When a Pca2_1 ZrO2 (001) slab in vacuum (8 cation layers) (polar axis ∥ c, bare, relaxed in-plane cell, as-cut areas, +/− faces defined by as-cut P) is calculated with r2SCAN+rVV10 (remark: not checked against measurements; the film left that phase as it relaxed, and what it became depends on the search), the avg. O bond length (O CN = 2, positive polar face) is 2.01 Å, the mean Bader charge of 2-coordinate oxygen at the positively polarised face is -1.26 e, the avg. O bond length (O CN = 3, positive polar face) is 2.08 Å, the mean Bader charge of 3-coordinate oxygen at the positively polarised face is -1.31 e, the avg. O bond length (O CN = 4, positive polar face) is 2.23 Å and the mean Bader charge of 4-coordinate oxygen at the positively polarised face is -1.38 e.

We ran r2SCAN+rVV10 on a free-standing (010) film of 6 cation layers cut from antipolar orthorhombic (Pbca) Hf0.5Zr0.5O2 (indexed on a 10.0 × 5.2 × 5.1 Å cell, Hf and Zr in alternate planes, bare) (remark: not checked against measurements) and found that its average M–O_2c bond length at the lower-vacuum-level surface is 1.98 Å, its mean Bader charge on O atoms coordinated by 2 cations on the lower-vacuum-level face is -1.24 e, its average M–O_3c bond length at the lower-vacuum-level surface is 2.14 Å and its mean Bader charge on O atoms coordinated by 3 cations on the lower-vacuum-level face is -1.34 e.

When an isolated slab with 6 metal-atom layers built from bulk non-polar Pbcn HfO2 in the (100) orientation (indices based on a 4.9 × 5.7 × 5.2 Å unit cell, +1.5% in-plane biaxial strain, no adsorbates) is calculated with r2SCAN+rVV10 (remark: not checked against measurements), the average surface M–O_2c bond length is 1.96 Å, the ⟨q_Bader⟩ of surface O_2c is -1.22 e, the average surface M–O_3c bond length is 2.08 Å and the ⟨q_Bader⟩ of surface O_3c is -1.30 e.